Computed values

Compound & Symmetry & System & Theory & Remark & Result \\
\hline
ordered Hf0.5Zr0.5O2 & Pc & W–F defect pair (W_Hf–F_O), polar orthorhombic phase, Hf and Zr in alternate (001) planes, charge 0, spin 3/2, on the O site with 2 Hf and 1 Zr at a mean 2.11 Å, about C1 symmetry, nucleus: O with 2 Zr at 2.01 to 2.14 Å and 1 W at 2.06 Å, 2.06 Å from the atom with the most spin & HSE & the sign means little, as η is near 1 & eQV_zz/h at the ¹⁷O nucleus -2.13 MHz; quadrupolar asymmetry parameter ηQ 1 \\
zircon-type HfSiO4 & - & La–La defect pair (La_Hf–La_Hf), charge -1, spin 1/2, about C2h symmetry, nucleus: O with 1 Si at 1.61 Å and 2 La at 2.33 to 2.38 Å, with the most spin, mean of 2 alike & r²SCAN on HSE06 geometries & the sign means little, as η is near 1 & eQV_zz/h at the ¹⁷O nucleus -3.12 MHz \\
ZrSiO4 & I41/amd & H–La defect pair (H_i–La_Zr), charge +1, spin 1/2, about C1 symmetry, nucleus: O with 1 Si at 1.68 Å, 1 Zr at 2.22 Å and 1 La at 2.58 Å, with the most spin & r²SCAN on HSE06 geometries & this charge is never the stable one & eQV_zz/h at the ¹⁷O nucleus -5.92 MHz; N↑ − N↓ in the atom's Voronoi cell 0.395 electrons \\
polar orthorhombic HfO2 & Pca21 & Ta–Mg defect pair (Ta_Hf–Mg_Hf), charge 0, spin 1/2, about C1 symmetry, nucleus: O with 1 Mg at 2.10 Å and 2 Hf at 2.24 Å, with the most spin & r²SCAN on HSE06 geometries & this charge is never the stable one; the electron may be partly the host's own & eQV_zz/h at the ¹⁷O nucleus -12.9 MHz; N↑ − N↓ in the atom's Voronoi cell 0.769 electrons \\
rock-salt MgO & - & vacancy–Na defect pair (Vac_O–Na_Mg), charge 0, spin 1/2, about C4v symmetry, nucleus: O with 6 Mg at 2.09 to 2.11 Å, 4.66 Å from the atom with the most spin, mean of 4 alike & r²SCAN on HSE06 geometries & - & eQV_zz/h at the ¹⁷O nucleus -0.05 MHz; N↑ − N↓ in the atom's Voronoi cell 0.001 electrons \\
monoclinic ZrO2 & - & vacancy–Ta defect pair (Vac_O–Ta_Zr), charge 0, spin 1/2, on the O site with 4 Zr at a mean 2.21 Å, about C1 symmetry, nucleus: O with 1 Ta at 2.04 Å and 2 Zr at 2.07 to 2.15 Å, 2.04 Å from the atom with the most spin & r²SCAN on HSE06 geometries & - & eQV_zz/h at the ¹⁷O nucleus -1.51 MHz; N↑ − N↓ in the atom's Voronoi cell 0.051 electrons \\
A-La2O3 & - & Al–Al defect pair (Al_La–Al_La), charge +1, spin 1/2, about C1 symmetry, nucleus: O with 4 La at 2.37 to 2.48 Å, 2.96 Å from the atom with the most spin & r²SCAN on HSE06 geometries & - & eQV_zz/h at the ¹⁷O nucleus -0.83 MHz; N↑ − N↓ in the atom's Voronoi cell 0.035 electrons \\
alpha-quartz SiO2 & - & Na–Hf defect pair (Na_i–Hf_Si), charge 0, spin 1/2, about C1 symmetry, nucleus: O with 1 Si at 1.59 Å, 1 Hf at 2.03 Å and 1 Na at 2.25 Å, 2.03 Å from the atom with the most spin & r²SCAN on HSE06 geometries & this charge is never the stable one & eQV_zz/h at the ¹⁷O nucleus -2.63 MHz; N↑ − N↓ in the atom's Voronoi cell 0.065 electrons \\
β-Ga2O3 & C2/m & Ca-for-Ga substitution (Ca_Ga), charge +1, spin 1, on the Ga site with 6 O at a mean 2.00 Å, about C1 symmetry, nucleus: O with 2 Ga at 1.91 to 2.06 Å and 1 Ca at 2.31 Å, with the most spin & r²SCAN on HSE06 geometries & - & eQV_zz/h at the ¹⁷O nucleus -11.1 MHz; N↑ − N↓ in the atom's Voronoi cell 0.697 electrons \\
tetragonal SrTiO3 & I4/mcm & Ir-for-Ti substitution (Ir_Ti), charge 0, spin 1/2, about C1 symmetry, nucleus: O with 2 Ti at 1.89 to 2.03 Å and 2 Sr at 2.67 to 2.69 Å, 4.26 Å from the atom with the most spin & r²SCAN on HSE06 geometries & some of the distortion may be the host's own & eQV_zz/h at the ¹⁷O nucleus -0.85 MHz; N↑ − N↓ in the atom's Voronoi cell 0.010 electrons \\
alpha-Al2O3 & R-3c & N–Mg defect pair (N_O–Mg_Al), charge 0, spin 1, about C1 symmetry, nucleus: O with 4 Al at 1.86 to 1.99 Å, 2.58 Å from the atom with the most spin & r²SCAN on HSE06 geometries & - & eQV_zz/h at the ¹⁷O nucleus 1.78 MHz; N↑ − N↓ in the atom's Voronoi cell 0.060 electrons \\
rutile SnO2 & - & N–F defect pair (N_O–F_O), charge +1, spin 1/2, about C2v symmetry, nucleus: O with 3 Sn at 2.05 to 2.09 Å, 2.9 Å from the atom with the most spin, mean of 4 alike & r²SCAN on HSE06 geometries & - & eQV_zz/h at the ¹⁷O nucleus 6.31 MHz; N↑ − N↓ in the atom's Voronoi cell 0.016 electrons \\